Relaxed structures from a DFT study of the reaction O-H* + SiH(NMe2)3 → O-SiH(NMe2)2* + HNMe2 (first ligand exchange) on hydroxylated monoclinic HfO2(-111), with 2.3 terminal OH and 2.3 bridging OH per nm²

They can include metastable forms, forms that only their symmetry keeps from distorting, and reference structures, such as a clean host or a free molecule. Many lattices were held, and may come from another functional. Learned potentials proposed many of the starting structures, and made any amorphous part.

A slab (6 C, 31 H, 36 Hf, 3 N, 78 O and 1 Si atoms), relaxed in r2SCAN+rVV10 with the first 45 atoms held:
155
Lattice="11.8704 0 0 -4.9449 11.0328 0 0 0 30" pbc="T T F"
H 5.751 0.775 6.004
H 0.148 4.439 6
H 6.411 8.122 6.001
O 6.536 0.742 6.556
O 0.933 4.409 6.553
O 7.196 8.091 6.554
H 7.313 2.317 6.789
H 1.708 5.995 6.787
H -3.897 9.674 6.787
O 7.827 3.063 7.194
O 2.221 6.74 7.193
O -3.384 10.418 7.194
O 10.59 0.437 7.717
O 4.985 4.115 7.717
O -0.62 7.793 7.717
O 4.18 0.523 7.891
O -1.425 4.201 7.891
O 4.84 7.878 7.891
O 1.743 1.992 8.309
Hf 9.5 2.307 8.263
O 8.008 5.67 8.308
Hf 3.895 5.984 8.263
O 2.403 9.348 8.307
Hf -1.71 9.662 8.263
Hf 6.26 0.164 8.485
O 8.253 0.694 8.528
Hf 3.756 2.563 8.468
Hf 0.655 3.841 8.484
O 2.648 4.372 8.528
Hf -1.849 6.241 8.467
Hf 6.92 7.519 8.484
O -2.957 8.05 8.527
Hf 4.416 9.918 8.467
Hf 0.508 0.409 8.787
Hf 6.774 4.087 8.787
Hf 1.168 7.764 8.787
O 5.817 2.115 9.188
O 0.213 5.793 9.187
O 6.478 9.47 9.187
O -0.555 2.245 9.378
O 5.71 5.923 9.378
O 0.105 9.6 9.378
O 8.502 3.201 9.729
O 2.897 6.879 9.728
O -2.708 10.556 9.728
O 3.701 2.767 10.435
O -1.906 6.444 10.434
O 4.36 10.126 10.438
O 6.615 0.15 10.788
O 1.006 3.829 10.781
O 7.269 7.509 10.785
O 0.207 0.298 10.939
O 6.471 3.975 10.938
O 0.867 7.653 10.937
Hf 5.495 1.978 11.296
Hf -0.115 5.656 11.293
Hf 6.143 9.34 11.304
Hf -0.268 2.279 11.539
Hf 5.996 5.958 11.543
Hf 0.393 9.634 11.54
O 4.225 0.413 11.614
O -1.383 4.092 11.615
O 4.883 7.768 11.617
O 9.627 1.685 11.683
O 4.017 5.362 11.674
O -1.588 9.038 11.672
Hf -2.698 10.849 11.749
Hf 8.508 3.494 11.752
Hf 2.905 7.172 11.752
Hf 8.367 0.115 12.001
Hf 2.755 3.796 11.982
Hf -2.853 7.472 11.981
O 1.772 1.798 12.347
O 8.028 5.477 12.348
O 2.427 9.151 12.354
O 7.24 1.948 12.508
O 1.629 5.626 12.505
O -3.975 9.304 12.51
O 4.549 3.014 12.841
O -1.057 6.687 12.842
O 5.204 10.355 12.862
O -0.265 2.555 13.565
O 5.981 6.211 13.577
O 0.372 9.879 13.57
O 8.789 3.542 13.918
O 3.189 7.197 13.918
O -2.406 10.886 13.911
O 2.428 3.66 14.082
O -3.183 7.333 14.077
O 3.077 11.006 14.098
Hf 1.47 1.688 14.495
Hf 7.726 5.364 14.506
Hf 2.12 9.038 14.504
O 5.581 1.393 14.717
O -0.013 5.078 14.74
Hf 7.584 1.927 14.812
Hf 4.49 3.21 14.806
Hf 1.981 5.609 14.795
Hf -1.117 6.893 14.806
O 6.248 8.751 14.762
Hf -3.629 9.285 14.782
Hf 5.142 10.571 14.854
O 0.25 0.1 14.975
Hf -1.27 3.48 15.014
O 6.501 3.769 15.015
Hf 4.998 7.146 15.043
O 0.897 7.451 15.014
Hf -0.605 10.826 15.026
O 9.661 1.59 15.354
O 4.049 5.248 15.413
O -1.561 8.928 15.404
O 3.256 1.664 15.578
O -2.345 5.346 15.572
O 3.905 8.999 15.568
O 0.411 2.716 16.091
O 6.687 6.386 16.091
O 1.066 10.081 16.088
H 0.929 3.474 16.483
H 7.208 7.149 16.475
H 1.582 10.865 16.45
O 7.292 1.294 16.712
O 1.696 5.011 16.731
O 7.971 8.649 16.713
H 5.696 10.767 17.057
H 2.509 4.957 17.243
H -3.078 8.592 17.211
H 8.023 1.15 17.349
H 0.898 0.402 17.735
H 10.651 2.063 17.723
H 2.66 8.393 17.833
H 4.706 7.265 17.895
H 9.227 2.967 18.297
H 2.48 10.017 18.479
Si 5.287 10.55 18.485
C 9.948 2.176 18.552
C 2.932 9.045 18.673
C 1.055 0.075 18.766
N 9.249 0.915 18.804
C 5.017 7.85 18.784
H 6.104 7.946 18.754
N 4.376 9.147 18.801
H -3.034 10.417 18.779
N 6.79 10.463 19.283
H 1.33 0.957 19.364
H 10.515 2.509 19.434
H 2.486 8.624 19.586
H 4.731 7.248 19.658
H 7.62 1.727 19.858
C 8.436 1.011 20.014
H 8.001 0.046 20.272
C 6.94 9.969 20.635
H 7.729 9.205 20.689
H 9.03 1.359 20.873
H 6.008 9.517 20.983
H -4.658 10.774 21.335

A slab (6 C, 31 H, 36 Hf, 3 N, 78 O and 1 Si atoms), relaxed in r2SCAN+rVV10 with the first 45 atoms held:
155
Lattice="11.8704 0 0 -4.9449 11.0328 0 0 0 30" pbc="T T F"
H 5.751 0.775 6.004
H 0.148 4.439 6
H 6.411 8.122 6.001
O 6.536 0.742 6.556
O 0.933 4.409 6.553
O 7.196 8.091 6.554
H 7.313 2.317 6.789
H 1.708 5.995 6.787
H -3.897 9.674 6.787
O 7.827 3.063 7.194
O 2.221 6.74 7.193
O -3.384 10.418 7.194
O 10.59 0.437 7.717
O 4.985 4.115 7.717
O -0.62 7.793 7.717
O 4.18 0.523 7.891
O -1.425 4.201 7.891
O 4.84 7.878 7.891
O 1.743 1.992 8.309
Hf 9.5 2.307 8.263
O 8.008 5.67 8.308
Hf 3.895 5.984 8.263
O 2.403 9.348 8.307
Hf -1.71 9.662 8.263
Hf 6.26 0.164 8.485
O 8.253 0.694 8.528
Hf 3.756 2.563 8.468
Hf 0.655 3.841 8.484
O 2.648 4.372 8.528
Hf -1.849 6.241 8.467
Hf 6.92 7.519 8.484
O -2.957 8.05 8.527
Hf 4.416 9.918 8.467
Hf 0.508 0.409 8.787
Hf 6.774 4.087 8.787
Hf 1.168 7.764 8.787
O 5.817 2.116 9.188
O 0.213 5.793 9.187
O 6.478 9.47 9.187
O -0.556 2.245 9.378
O 5.71 5.923 9.378
O 0.104 9.6 9.378
O 8.502 3.201 9.728
O 2.897 6.879 9.728
O -2.708 10.556 9.728
O 3.698 2.76 10.435
O -1.907 6.442 10.433
O 4.36 10.118 10.434
O 6.608 0.152 10.789
O 1.005 3.826 10.782
O 7.271 7.508 10.785
O 0.208 0.297 10.936
O 6.47 3.972 10.935
O 0.865 7.658 10.944
Hf 5.491 1.976 11.289
Hf -0.113 5.658 11.291
Hf 6.153 9.335 11.293
Hf -0.271 2.276 11.536
Hf 5.994 5.954 11.538
O 4.225 0.412 11.617
O -1.381 4.09 11.615
O 4.885 7.769 11.619
Hf 0.385 9.641 11.589
O 9.62 1.686 11.669
Hf 8.509 3.496 11.749
O 4.015 5.36 11.668
Hf 2.902 7.176 11.748
O -1.586 9.036 11.687
Hf -2.69 10.849 11.757
Hf 8.359 0.12 11.979
Hf 2.753 3.797 11.978
Hf -2.851 7.467 11.98
O 1.768 1.792 12.349
O 8.03 5.471 12.344
O 2.426 9.158 12.35
O 7.23 1.95 12.512
O 1.629 5.631 12.497
O -3.966 9.31 12.507
O 4.552 3.003 12.839
O -1.06 6.68 12.837
O 5.214 10.377 12.83
O -0.279 2.53 13.567
O 5.973 6.184 13.567
O 0.368 9.903 13.629
O 8.796 3.524 13.914
O 3.191 7.201 13.91
O -2.396 10.895 13.957
O 2.417 3.67 14.064
O -3.193 7.316 14.067
O 3.096 11.018 14.074
Hf 1.462 1.682 14.49
Hf 7.725 5.361 14.504
Hf 2.114 9.044 14.491
O -0.014 5.068 14.736
O 6.243 8.739 14.678
O 5.588 1.401 14.832
Hf 7.588 1.928 14.787
Hf 4.493 3.229 14.795
Hf 1.978 5.61 14.786
Hf -1.122 6.884 14.8
Hf -3.623 9.27 14.775
Hf 5.154 10.557 14.794
O 0.242 0.083 15.018
Hf -1.265 3.467 15.023
O 6.509 3.769 15.007
Hf 5 7.148 15.019
O 0.897 7.449 14.997
Hf -0.632 10.844 15.195
O 9.676 1.571 15.387
O 4.041 5.249 15.408
O -1.572 8.891 15.369
O 3.245 1.723 15.547
O -2.348 5.331 15.568
O 3.931 9.014 15.567
O 0.415 2.718 16.095
O 6.667 6.392 16.081
O 1.194 10.089 16.086
H 7.186 7.184 16.441
H 1.736 10.843 16.445
H 0.93 3.483 16.474
O 7.424 1.329 16.743
O 1.687 5.027 16.729
O 7.914 8.596 16.674
H 8.295 1.27 17.147
H 2.502 4.978 17.237
H 0.054 8.304 17.296
H -3.193 8.49 17.278
H 2.245 1.117 17.465
H -3.223 10.459 17.622
H 4.455 1.772 17.735
N -1.101 10.787 17.672
H -1.139 6.526 17.89
C 2.445 0.167 17.962
H 5.759 0.636 18.092
C 4.7 0.831 18.238
H 2.155 8.777 18.282
Si -0.592 9.149 18.294
H -2.84 6.356 18.361
C -1.879 6.803 18.645
N -2.011 8.259 18.75
H 2.308 0.333 19.038
H 4.499 0.964 19.308
C 1.988 9.223 19.265
H 2.475 10.212 19.273
N 0.568 9.318 19.544
H -1.555 6.357 19.597
H 7.938 8.198 19.601
C -2.931 8.582 19.835
H 2.488 8.599 20.02
H -3.015 9.656 19.986
H -2.608 8.125 20.782
C 0.282 9.865 20.853
H -0.795 9.965 21.009
H 0.738 10.858 20.994
H 0.673 9.21 21.645

A slab (4 C, 24 H, 36 Hf, 2 N, 78 O and 1 Si atoms), relaxed in r2SCAN+rVV10 with the first 45 atoms held:
145
Lattice="11.8704 0 0 -4.9449 11.0328 0 0 0 30" pbc="T T F"
H 5.751 0.775 6.004
H 0.148 4.439 6
H 6.411 8.122 6.001
O 6.536 0.742 6.556
O 0.933 4.409 6.553
O 7.196 8.091 6.554
H 7.313 2.317 6.789
H 1.708 5.995 6.787
H -3.897 9.674 6.787
O 7.827 3.063 7.194
O 2.221 6.74 7.193
O -3.384 10.418 7.194
O 10.59 0.437 7.717
O 4.985 4.115 7.717
O -0.62 7.793 7.717
O 4.18 0.523 7.891
O -1.425 4.201 7.891
O 4.84 7.878 7.891
O 1.743 1.992 8.309
Hf 9.5 2.307 8.263
O 8.008 5.67 8.308
Hf 3.895 5.984 8.263
O 2.403 9.348 8.307
Hf -1.71 9.662 8.263
Hf 6.26 0.164 8.485
O 8.253 0.694 8.528
Hf 3.756 2.563 8.468
Hf 0.655 3.841 8.484
O 2.648 4.372 8.528
Hf -1.849 6.241 8.467
Hf 6.92 7.519 8.484
O -2.957 8.05 8.527
Hf 4.416 9.918 8.467
Hf 0.508 0.409 8.787
Hf 6.774 4.087 8.787
Hf 1.168 7.764 8.787
O 5.817 2.115 9.188
O 0.213 5.793 9.187
O 6.478 9.47 9.187
O -0.555 2.245 9.378
O 5.71 5.923 9.378
O 0.105 9.6 9.378
O 8.502 3.201 9.729
O 2.897 6.879 9.728
O -2.708 10.556 9.728
O 3.701 2.768 10.432
O -1.907 6.445 10.434
O 4.364 10.123 10.436
O 6.611 0.151 10.789
O 1.005 3.83 10.778
O 7.274 7.509 10.788
O 0.207 0.296 10.938
O 6.47 3.974 10.935
O 0.863 7.658 10.944
Hf 5.494 1.977 11.291
Hf -0.112 5.655 11.288
Hf 6.15 9.335 11.29
Hf -0.271 2.279 11.538
Hf 5.996 5.956 11.542
O 4.22 0.416 11.6
O -1.383 4.087 11.606
O 4.887 7.769 11.611
Hf 0.386 9.642 11.585
O 9.623 1.677 11.677
O 4.021 5.364 11.673
Hf 2.902 7.177 11.749
O -1.59 9.038 11.696
Hf 8.51 3.488 11.751
Hf -2.69 10.858 11.75
Hf 8.356 0.115 11.987
Hf 2.755 3.801 11.974
Hf -2.848 7.463 11.986
O 1.765 1.805 12.34
O 8.028 5.463 12.346
O 2.433 9.156 12.347
O 7.231 1.948 12.511
O 1.63 5.632 12.496
O -3.97 9.311 12.514
O 4.552 3.006 12.835
O -1.07 6.659 12.838
O 5.213 10.348 12.848
O -0.285 2.536 13.57
O 5.987 6.219 13.576
O 0.393 9.934 13.605
O 8.798 3.518 13.916
O 3.198 7.203 13.909
O -2.405 10.925 13.938
O 2.427 3.675 14.061
O -3.215 7.307 14.08
O 3.097 11.021 14.082
Hf 1.467 1.704 14.489
Hf 7.739 5.353 14.496
Hf 2.107 9.048 14.493
O -0.004 5.054 14.739
Hf -3.607 9.299 14.728
O 5.584 1.402 14.8
Hf 7.579 1.923 14.804
Hf 4.497 3.228 14.795
Hf 1.983 5.61 14.792
Hf -1.112 6.868 14.799
O 6.274 8.754 14.8
Hf 5.153 10.568 14.809
O 0.242 0.102 14.989
Hf -1.266 3.463 15.038
O 6.509 3.775 15.001
Hf 4.995 7.154 15.028
O 0.903 7.439 14.999
O -1.523 8.886 15.176
Hf -0.639 10.85 15.175
O 9.66 1.569 15.416
O 4.058 5.263 15.409
O 3.254 1.729 15.548
O -2.349 5.321 15.572
O 3.926 9.016 15.557
O 0.416 2.713 16.098
O 6.679 6.383 16.11
O 1.14 10.061 16.08
H 0.935 3.475 16.483
H 7.21 7.088 16.528
H 1.656 10.808 16.489
O 7.328 1.33 16.75
O 1.712 4.99 16.722
O -3.628 8.859 16.739
H 8.15 1.293 17.248
H 2.526 4.94 17.233
H 1.554 0.434 17.322
H -1.237 7.81 17.419
N -1.503 10.473 17.504
Si -2.294 8.837 17.649
H 2.875 1.444 17.918
C 2.441 0.444 17.959
H 5.12 0.457 18.33
H 0.33 9.728 18.285
C -0.367 10.547 18.461
H 2.134 0.23 18.992
H 7.202 9.351 19.062
N -2.756 8.52 19.266
H -0.739 10.498 19.492
H -0.965 7.531 19.728
C 7.835 8.902 19.829
C -1.884 7.863 20.217
H 7.309 8.025 20.234
H -2.372 6.979 20.652
H -3.92 9.624 20.652
H -1.604 8.528 21.048

A slab (4 C, 24 H, 36 Hf, 2 N, 78 O and 1 Si atoms), relaxed in r2SCAN+rVV10 with the first 45 atoms held:
145
Lattice="11.8704 0 0 -4.9449 11.0328 0 0 0 30" pbc="T T F"
H 5.751 0.775 6.004
H 0.148 4.439 6
H 6.411 8.122 6.001
O 6.536 0.742 6.556
O 0.933 4.409 6.553
O 7.196 8.091 6.554
H 7.313 2.317 6.789
H 1.708 5.995 6.787
H -3.897 9.674 6.787
O 7.827 3.063 7.194
O 2.221 6.74 7.193
O -3.384 10.418 7.194
O 10.59 0.437 7.717
O 4.985 4.115 7.717
O -0.62 7.793 7.717
O 4.18 0.523 7.891
O -1.425 4.201 7.891
O 4.84 7.878 7.891
O 1.743 1.992 8.309
Hf 9.5 2.307 8.263
O 8.008 5.67 8.308
Hf 3.895 5.984 8.263
O 2.403 9.348 8.307
Hf -1.71 9.662 8.263
Hf 6.26 0.164 8.485
O 8.253 0.694 8.528
Hf 3.756 2.563 8.468
Hf 0.655 3.841 8.484
O 2.648 4.372 8.528
Hf -1.849 6.241 8.467
Hf 6.92 7.519 8.484
O -2.957 8.05 8.527
Hf 4.416 9.918 8.467
Hf 0.508 0.409 8.787
Hf 6.774 4.087 8.787
Hf 1.168 7.764 8.787
O 5.817 2.115 9.188
O 0.213 5.793 9.187
O 6.478 9.47 9.187
O -0.555 2.245 9.378
O 5.71 5.923 9.378
O 0.105 9.6 9.378
O 8.502 3.201 9.729
O 2.897 6.879 9.728
O -2.708 10.556 9.728
O 3.698 2.773 10.433
O -1.906 6.454 10.442
O 4.368 10.121 10.436
O 6.612 0.148 10.777
O 1.001 3.838 10.787
O 7.282 7.512 10.798
O 0.208 0.293 10.942
O 6.469 3.976 10.936
O 0.865 7.654 10.942
Hf 5.488 1.981 11.29
Hf -0.132 5.671 11.322
Hf 6.158 9.329 11.294
Hf -0.267 2.283 11.536
Hf 5.999 5.963 11.535
Hf 0.392 9.635 11.541
O 4.219 0.418 11.6
O -1.387 4.086 11.612
O 4.883 7.771 11.605
O 9.626 1.675 11.675
Hf 8.509 3.487 11.747
O 4.017 5.365 11.675
O -1.585 9.043 11.695
Hf -2.698 10.857 11.749
Hf 2.903 7.172 11.75
Hf 8.361 0.112 11.981
Hf 2.748 3.801 11.98
Hf -2.821 7.456 12.023
O 1.763 1.81 12.34
O 2.434 9.152 12.346
O 8.026 5.467 12.351
O 7.23 1.94 12.495
O 1.626 5.63 12.52
O -3.968 9.301 12.536
O 4.541 3.014 12.837
O -1.072 6.654 12.892
O 5.215 10.349 12.853
O -0.276 2.546 13.57
O 5.979 6.235 13.566
O 0.415 9.947 13.557
O 8.788 3.494 13.893
O 3.194 7.213 13.915
O -2.426 10.931 13.905
O 2.419 3.667 14.081
O -3.197 7.319 14.125
O 3.095 11.019 14.08
Hf 1.463 1.702 14.505
Hf 7.721 5.345 14.482
Hf 2.12 9.048 14.496
O 5.592 1.421 14.722
Hf 7.586 1.931 14.782
Hf 4.486 3.228 14.8
O -0.018 5.084 14.828
Hf 1.969 5.619 14.794
O 6.262 8.758 14.803
Hf -3.616 9.301 14.752
Hf 5.15 10.57 14.815
O 0.245 0.096 15.019
Hf -1.274 3.462 15.03
O 6.497 3.777 14.997
Hf -1.145 6.892 14.959
Hf 4.994 7.15 15.028
O 0.903 7.464 15.003
Hf -0.602 10.864 15.013
O -1.526 8.982 15.25
O 9.659 1.57 15.414
O 4.054 5.263 15.401
O 9.479 5.259 15.531
O 3.263 1.684 15.569
O 3.913 9.023 15.57
O 0.407 2.712 16.1
O 6.672 6.378 16.101
O 1.076 10.107 16.077
H 0.932 3.464 16.49
H 7.214 7.124 16.45
H 1.594 10.863 16.476
O 7.295 1.343 16.719
O 1.747 4.985 16.735
O -3.677 8.616 16.712
H 8.096 1.296 17.249
H 2.582 4.906 17.208
N -1.303 7.234 17.409
H 0.432 8.473 17.446
Si -2.426 8.633 17.734
H -1.578 9.856 17.722
H 0.719 6.755 17.809
H -1.095 5.199 17.938
H 9.095 5.766 17.875
C 0.038 7.596 17.956
C -1.759 6.041 18.161
H 7.093 7.514 18.805
H -0.032 7.804 19.034
H -1.724 6.228 19.241
N -3.035 8.559 19.331
C 7.647 7.816 19.697
H -1.447 9.657 20.153
H 7.887 6.909 20.273
H 6.982 8.434 20.316
C -2.286 9.034 20.474
H -1.882 8.209 21.084
H -2.926 9.642 21.129

A slab (4 C, 24 H, 36 Hf, 2 N, 78 O and 1 Si atoms), relaxed in r2SCAN+rVV10 with the first 45 atoms held:
145
Lattice="11.8704 0 0 -4.9449 11.0328 0 0 0 30" pbc="T T F"
H 5.751 0.775 6.004
H 0.148 4.439 6
H 6.411 8.122 6.001
O 6.536 0.742 6.556
O 0.933 4.409 6.553
O 7.196 8.091 6.554
H 7.313 2.317 6.789
H 1.708 5.995 6.787
H -3.897 9.674 6.787
O 7.827 3.063 7.194
O 2.221 6.74 7.193
O -3.384 10.418 7.194
O 10.59 0.437 7.717
O 4.985 4.115 7.717
O -0.62 7.793 7.717
O 4.18 0.523 7.891
O -1.425 4.201 7.891
O 4.84 7.878 7.891
O 1.743 1.992 8.309
Hf 9.5 2.307 8.263
O 8.008 5.67 8.308
Hf 3.895 5.984 8.263
O 2.403 9.348 8.307
Hf -1.71 9.662 8.263
Hf 6.26 0.164 8.485
O 8.253 0.694 8.528
Hf 3.756 2.563 8.468
Hf 0.655 3.841 8.484
O 2.648 4.372 8.528
Hf -1.849 6.241 8.467
Hf 6.92 7.519 8.484
O -2.957 8.05 8.527
Hf 4.416 9.918 8.467
Hf 0.508 0.409 8.787
Hf 6.774 4.087 8.787
Hf 1.168 7.764 8.787
O 5.817 2.115 9.188
O 0.213 5.793 9.187
O 6.478 9.47 9.187
O -0.555 2.245 9.378
O 5.71 5.923 9.378
O 0.105 9.6 9.378
O 8.502 3.201 9.729
O 2.897 6.879 9.728
O -2.708 10.556 9.728
O 3.699 2.771 10.435
O -1.906 6.441 10.433
O 4.363 10.126 10.434
O 6.608 0.153 10.79
O 1.009 3.826 10.782
O 7.275 7.507 10.787
O 0.209 0.298 10.939
O 6.469 3.975 10.936
O 0.864 7.658 10.945
Hf 5.491 1.98 11.292
Hf -0.109 5.655 11.291
Hf 6.149 9.334 11.288
Hf -0.269 2.278 11.538
Hf 5.995 5.959 11.541
O 4.221 0.414 11.607
O -1.38 4.085 11.608
O 4.883 7.77 11.602
Hf 0.386 9.641 11.587
O 9.625 1.679 11.676
Hf 8.511 3.489 11.749
O 4.021 5.365 11.68
Hf 2.901 7.177 11.75
O -1.591 9.035 11.693
Hf -2.688 10.853 11.749
Hf 8.356 0.119 11.981
Hf 2.754 3.803 11.984
Hf -2.843 7.457 11.984
O 1.771 1.799 12.347
O 8.03 5.464 12.347
O 2.429 9.162 12.344
O 7.231 1.951 12.508
O 1.631 5.631 12.499
O -3.973 9.309 12.505
O 4.545 3.005 12.84
O -1.064 6.651 12.841
O 5.21 10.35 12.845
O -0.277 2.533 13.573
O 6.001 6.247 13.571
O 0.365 9.901 13.614
O 8.806 3.513 13.909
O 3.202 7.214 13.91
O -2.396 10.905 13.946
O 2.412 3.671 14.08
O -3.183 7.32 14.077
O 3.098 11.028 14.076
Hf 1.479 1.693 14.486
Hf 7.738 5.359 14.494
Hf 2.109 9.048 14.485
Hf -3.643 9.304 14.719
O 5.594 1.41 14.797
Hf 7.586 1.931 14.802
Hf 4.496 3.236 14.801
O -0.001 5.052 14.771
Hf 2.007 5.619 14.809
Hf -1.102 6.846 14.817
O 6.261 8.761 14.784
Hf 5.14 10.572 14.807
O 0.235 0.105 14.989
Hf -1.268 3.456 15.03
O 6.516 3.78 14.989
Hf 4.996 7.153 15.035
O 0.901 7.44 14.974
Hf -0.618 10.879 15.185
O 4.078 5.248 15.345
O -1.547 8.897 15.313
O 9.666 1.574 15.419
O 3.257 1.725 15.553
O -2.351 5.303 15.562
O 3.927 9.02 15.557
O 0.43 2.706 16.108
O 6.692 6.392 16.098
O 1.172 10.076 16.06
H 0.977 3.418 16.505
H 7.231 7.091 16.524
H 1.685 10.816 16.485
O 7.334 1.34 16.746
O -3.592 8.763 16.687
O 1.823 5.223 16.782
H -1.055 7.512 17.066
H 1.645 0.262 17.249
H 8.148 1.311 17.258
H 1.043 5.529 17.254
Si -2.062 8.664 17.269
N -1.368 10.377 17.417
C 2.502 0.241 17.923
H 2.891 1.257 18.016
H 0.452 9.646 18.243
H 5.161 0.361 18.404
C -0.288 10.422 18.436
N -2.346 8.148 18.909
H -2.788 10.932 18.906
H 7.59 8.943 19.029
H -0.503 7.163 19.094
H -0.714 10.275 19.434
C -1.369 7.441 19.702
C -3.54 8.461 19.668
H -1.795 6.518 20.125
H 7.88 7.545 20.08
H -0.997 8.043 20.547
H -3.328 9.126 20.522

A slab (4 C, 24 H, 36 Hf, 2 N, 78 O and 1 Si atoms), relaxed in r2SCAN+rVV10 with the first 45 atoms held:
145
Lattice="11.8704 0 0 -4.9449 11.0328 0 0 0 30" pbc="T T F"
H 5.751 0.775 6.004
H 0.148 4.439 6
H 6.411 8.122 6.001
O 6.536 0.742 6.556
O 0.933 4.409 6.553
O 7.196 8.091 6.554
H 7.313 2.317 6.789
H 1.708 5.995 6.787
H -3.897 9.674 6.787
O 7.827 3.063 7.194
O 2.221 6.74 7.193
O -3.384 10.418 7.194
O 10.59 0.437 7.717
O 4.985 4.115 7.717
O -0.62 7.793 7.717
O 4.18 0.523 7.891
O -1.425 4.201 7.891
O 4.84 7.878 7.891
O 1.743 1.992 8.309
Hf 9.5 2.307 8.263
O 8.008 5.67 8.308
Hf 3.895 5.984 8.263
O 2.403 9.348 8.307
Hf -1.71 9.662 8.263
Hf 6.26 0.164 8.485
O 8.253 0.694 8.528
Hf 3.756 2.563 8.468
Hf 0.655 3.841 8.484
O 2.648 4.372 8.528
Hf -1.849 6.241 8.467
Hf 6.92 7.519 8.484
O -2.957 8.05 8.527
Hf 4.416 9.918 8.467
Hf 0.508 0.409 8.787
Hf 6.774 4.087 8.787
Hf 1.168 7.764 8.787
O 5.817 2.116 9.188
O 0.213 5.793 9.187
O 6.478 9.47 9.187
O -0.556 2.245 9.378
O 5.71 5.923 9.378
O 0.104 9.6 9.378
O 8.502 3.201 9.728
O 2.897 6.879 9.728
O -2.708 10.556 9.728
O 3.7 2.768 10.433
O -1.908 6.445 10.434
O 4.363 10.122 10.436
O 6.611 0.151 10.79
O 1.005 3.829 10.779
O 7.274 7.508 10.789
O 0.207 0.296 10.939
O 6.47 3.973 10.936
O 0.863 7.657 10.945
Hf 5.493 1.977 11.291
Hf -0.112 5.655 11.288
Hf 6.15 9.335 11.29
Hf -0.271 2.279 11.538
Hf 5.996 5.955 11.542
O 4.219 0.415 11.6
O -1.383 4.086 11.608
O 4.887 7.768 11.614
Hf 0.385 9.642 11.585
O 9.623 1.676 11.677
O 4.02 5.364 11.675
Hf 2.902 7.177 11.749
O -1.591 9.038 11.695
Hf 8.51 3.487 11.751
Hf -2.69 10.858 11.751
Hf 8.356 0.114 11.988
Hf 2.755 3.801 11.974
Hf -2.849 7.463 11.986
O 1.765 1.805 12.341
O 8.028 5.463 12.347
O 2.432 9.155 12.348
O 7.23 1.947 12.512
O 1.629 5.632 12.495
O -3.97 9.31 12.514
O 4.552 3.006 12.836
O -1.071 6.659 12.837
O 5.212 10.348 12.848
O -0.286 2.533 13.571
O 5.985 6.214 13.578
O 0.393 9.936 13.605
O 8.797 3.516 13.917
O 3.197 7.202 13.911
O -2.407 10.926 13.939
O 2.425 3.677 14.062
O -3.216 7.305 14.081
O 3.097 11.021 14.083
Hf 1.466 1.704 14.489
Hf 7.738 5.351 14.497
Hf 2.105 9.048 14.494
O -0.005 5.052 14.738
Hf -3.607 9.297 14.73
O 5.584 1.402 14.803
Hf 7.578 1.922 14.806
Hf 4.497 3.229 14.796
Hf 1.982 5.61 14.793
Hf -1.113 6.867 14.798
O 6.273 8.752 14.798
Hf 5.152 10.567 14.809
O 0.242 0.1 14.992
Hf -1.267 3.462 15.037
O 6.509 3.774 15.006
Hf 4.994 7.153 15.028
O 0.901 7.439 14.995
O -1.524 8.885 15.173
Hf -0.641 10.851 15.176
O 9.66 1.568 15.418
O 4.055 5.262 15.414
O 3.253 1.731 15.547
O -2.349 5.318 15.572
O 3.925 9.016 15.559
O 0.415 2.713 16.1
O 6.68 6.382 16.11
O 1.136 10.061 16.083
H 0.933 3.474 16.486
H 7.211 7.087 16.527
H 1.653 10.81 16.488
O 1.704 5.005 16.726
O -3.626 8.849 16.739
O 7.328 1.325 16.751
H 8.154 1.283 17.243
H 2.517 4.961 17.239
H 1.52 0.411 17.306
H -1.228 7.825 17.424
N -1.52 10.485 17.496
Si -2.294 8.842 17.651
C 2.407 0.445 17.942
H 2.823 1.451 17.892
H 5.092 0.499 18.306
H 0.319 9.772 18.291
C -0.387 10.586 18.452
H 2.104 0.233 18.976
H 7.181 9.31 19.04
N -2.757 8.536 19.269
H -0.76 10.552 19.484
H -0.942 7.599 19.75
C 7.812 8.866 19.813
C -1.883 7.889 20.224
H 7.305 7.965 20.188
H -2.35 6.98 20.63
H -3.983 9.575 20.651
H -1.645 8.546 21.074
